Simulation summary

cubic WN (space group Pm-3m, no. 221), Ar at a vacancy trap on the W sublattice, Ar coordinated by 3 W and 7 N, host N displaced from the lattice sites | r2SCAN | lowest of the three local vibrational mode energies of Ar (host atoms fixed) 26 meV | Ar LVM energy (middle of 3 modes, fixed host) 26 meV | highest vibrational mode energy ħω of Ar (host atoms fixed) 46 meV
tetragonal Ti2N (space group P42/mnm, no. 136), Ar_i diffusion, highest saddle point on the [001] migration path, Ar adjacent to 8 Ti and 4 N | r2SCAN | ħω of Ar (softer of two modes perpendicular to the path, fixed host) 44 meV | energy ħω of the higher of the two Ar modes transverse to the diffusion path (frozen lattice) 44 meV